DFT results

Task: estimate the HSE06 result for Ca4GeSe5(100) in No. 79 (terminated by half a layer of GeSe, with CaSe beneath, from the bulk band edges).
Answer: VBM depth below vacuum 5.1 eV

Task: estimate the HSE06 result for HfS2Br2 in No. 2.
Answer: calculated energy band gap of an isolated layer 2.80 eV

Q: What does HSE06 give for GaInMnF6(2-1-14) in No. 149 (terminated by 2 F (out of MnInGaF4), with F, MnInGaF2 (out of MnInGaF4) and F beneath, from the bulk band edges)?
A: The E_vac − E_CBM is 2.5 eV.

Q: What does RPA+ on r2SCAN's orbitals give for zinc interstitial migration in AlAs (q=+2)?
A: The E_mig for diffusion in three dimensions is 0.63 eV.

Q: What does HSE06 give for the La_Hg defect in wurtz-stannite HgCu2SiSe4?
A: The ε(+/0) − Ev is 1.05 eV and the Ec − ε(+/0) is 0.00 eV.

Task: estimate the r2SCAN with HSE06 band edges result for the W_Zn defect in wurtzite-derived WZn3N4 (site 4b at 0.25 0.33 0.5, in equilibrium with the phases into which the crystal would decompose).
Answer: energy of defect formation with the Fermi level at the gap centre 2.85 eV

Q: What does r2SCAN give for AlBa2SbO6(100) in No. 225 (terminated by half a layer of Ba2O2, with AlSbO4 beneath)?
A: The Ba surface-atom displacement along the outward normal, referenced to the slab center is -0.07 angstrom and the O surface-atom displacement along the outward normal, referenced to the slab center is 0.02 angstrom.

Q: What does DD-RSH-CAM give for Al on Mg's site in MgZnSe2 in Pmn21 (remark: further charges may be stable)?
A: The ε(+/-) − Ev is 3.66 eV and the Ec − ε(+/-) is 0.16 eV.

Q: What does r2SCAN give for the (101) surface of YMnRuSi2 in I-4m2 (ending in Mn over Si and, on the other side, ending in Y over Ru)?
A: The mean E_surf is 2.09 J m⁻² and the average tensile surface stress (τ11 + τ22)/2 is 0.8 N/m.

Q: What does r2SCAN give for the (001) surface of Ag3SbS4 in I-42m (ending in half a plane of Ag over 2 S)?
A: The specific surface energy is 0.2 J m⁻².

Task: estimate the r2SCAN with HSE06 band edges result for S on O's site in orthorhombic-I HfO2 in Pbca (site 8c at 0.13 0.71 0.37) (remark: further charges may be stable).
Answer: ZPL energy for electron capture by the +2 charge state 3.84 eV, dFC (electron capture, initial charge state +2) 2.86 eV, average vibrational quantum for electron capture by a centre of charge +2 46 meV, lower limit of the Huang-Rhys parameter for electron capture at q = +2 62.7 and classical activation energy for non-radiative electron capture by a centre of charge +2 0.08 eV

Q: What does r2SCAN give for the (110) surface of In7GeIrO8 in F-43m (ending in half a plane of In4O2 over O)?
A: The specific surface energy is 0.8 J m⁻².